r2SCAN meta-GGA run on Nb2SiC (space group P4/mmm, No. 123), (001) biaxial strain, ε = +2% finished: D(E) averaged from about 0.2 eV below to about 0.2 eV above EF = 0.521 states/eV per atom, average Fermi velocity = 5.859 10⁵ m/s
DFT (PBEsol) run on MgAlCH (space group P4/mmm), +1.5% uniaxial strain along [110], other dimensions held finished: D(E) averaged from about 0.2 eV below to about 0.2 eV above EF = 0.112 states/eV per atom, strain energy = 1.369 meV atom⁻¹, applied uniaxial stress (σ > 0 for tension) = 3.043 GPa
SCAN run on CsCl-type NiAl, under 12 GPa pressure finished: D(E) averaged from about 0.2 eV below to about 0.2 eV above EF = 0.370 states/eV per atom, average Fermi velocity = 7.951 10⁵ m/s
AM05 run on MnN (space group Fm-3m, No. 225) (remark: not the ground state) finished: D(E) averaged from about 0.2 eV below to about 0.2 eV above EF = 0.604 states/eV per atom, average Fermi velocity = 5.108 10⁵ m/s, spin polarization ratio near the Fermi energy = -15.40 %, maximum local spin moment = 2.520 μB [experiment: MnN (θ, tetragonally distorted rocksalt, I4/mmm): ordered moment = 3.3 μB (for Mn, 298 K, neutron powder diffraction)]